First-principles data

With r2SCAN, we obtain for U₃As₂N₂ (space group R3̄m) a calculated density of 10.78 g cm⁻³, a signed distance to the hull of all other phases (positive above) of 14 meV per atom, an energy of cohesion of 5.98 eV/atom and a density of states at the Fermi level of 0.39 per eV per atom. With r2SCAN+rVV10, we obtain for Ca₅Pd₃Sb₂ (space group R3̄m) a calculated density of 5.34 g cm⁻³, a signed distance to the hull of all other phases (positive above) of 146 meV per atom, an energy of cohesion of 3.81 eV/atom and a density of states at the Fermi level of 0.34 per eV per atom.